Calculated properties

Q: What does HSE06 give for HfZr₂N (space group C2, No. 5)?
A: The formation energy from the elements is -1.02 eV per atom.

Q: What does WC give for LiNi₂IO₆ (space group R3, No. 146) (remark: doubtful: it includes the strain energy of another functional's geometry)?
A: The formation energy from the elements is -0.64 eV per atom.

Task: estimate the r²SCAN+SOC result for BaZr₂As₂ (space group I4/mmm, No. 139).
Answer: formation energy from the elements -1.10 eV per atom

Q: What does LDA give for In5As4Sb (space group I-4) (remark: doubtful: it includes the strain energy of another functional's geometry)?
A: The formation energy from the elements is -0.17 eV per atom.

Task: estimate the PBEsol result for IrCuAl₂ (space group P6₃mc, No. 186).
Answer: formation energy from the elements -0.52 eV per atom

Q: What does LDA give for Pd₅SbGe (space group P4/mmm, No. 123) (remark: doubtful: it includes the strain energy of another functional's geometry)?
A: The formation energy from the elements is -0.41 eV per atom.

Q: What does WC give for Sc₂Pd₂Zn (space group Immm, No. 71) (remark: doubtful: it includes the strain energy of another functional's geometry)?
A: The formation energy from the elements is -0.79 eV per atom.

Task: estimate the PBEsol result for Sn₃P₄ (space group P4̄3m, No. 215).
Answer: formation energy from the elements 0.05 eV per atom

Q: What does r2SCAN give for In₅Al₂Sb₃As₄ (space group R3m, No. 160)?
A: The formation energy from the elements is -0.32 eV per atom.

Task: estimate the r²SCAN+rVV10 result for GaNbO₄ (gallium niobate) (space group I4̄, No. 82).
Answer: formation energy from the elements -2.42 eV per atom

Q: What does PBEsol give for Ga4Al2As5Sb (space group P3m1)?
A: The formation energy from the elements is -0.27 eV per atom.

Task: estimate the PBEsol result for In6PAs2Sb3 (space group P3m1).
Answer: formation energy from the elements -0.10 eV per atom

Task: estimate the r2SCAN result for Na₂ZrF₆ (sodium hexafluorozirconate) (space group P3̄1m, No. 162).
Answer: formation energy from the elements -3.63 eV per atom

Task: estimate the MS2 result for K₂ZrTaO₆ (space group Fm3̄m, No. 225).
Answer: formation energy from the elements -2.70 eV per atom

Q: What does LDA give for CdAl₂S₄ (cadmium thioaluminate) (space group P4̄2m, No. 111)?
A: The formation energy from the elements is -1.05 eV per atom.

Task: estimate the HSE06 result for AlB₃N₃P (space group R3m, No. 160).
Answer: formation energy from the elements -0.65 eV per atom

Q: What does SCAN give for YNiZn₄ (space group P6̄m2, No. 187) (remark: doubtful: it includes the strain energy of another functional's geometry)?
A: The formation energy from the elements is -0.40 eV per atom.

Task: estimate the PET-OMat-S (machine-learned potential) result for YRh₃Al₂ (space group P6/mmm, No. 191).
Answer: formation energy from the elements -0.89 eV per atom

Task: estimate the PBEsol result for kesterite-type Cu₂ZnSiTe₄.
Answer: formation energy from the elements -0.14 eV per atom

Task: estimate the SevenNet-0 (machine-learned potential) result for Ca₂MgRh₂ (space group Immm, No. 71) (remark: doubtful: it relaxed to a cell whose proportions differ from the given one's by over 8%).
Answer: formation energy from the elements -0.46 eV per atom

Task: estimate the PBEsol result for LuZrTaO₆ (space group P4₂nm, No. 102).
Answer: formation energy from the elements -3.31 eV per atom

Task: estimate the vdW-DF3-opt2 result for LaRhAsF (space group P4/nmm, No. 129) (remark: doubtful: it includes the strain energy of another functional's geometry).
Answer: formation energy from the elements -2.08 eV per atom

Q: What does PET-OMat-S (machine-learned potential) give for ZrTiNb2N2 (space group Pm)?
A: The formation energy from the elements is -1.11 eV per atom.

Task: estimate the optPBE-vdW result for Cs₂Be₂BrCl₅ (space group Cm, No. 8).
Answer: formation energy from the elements -1.92 eV per atom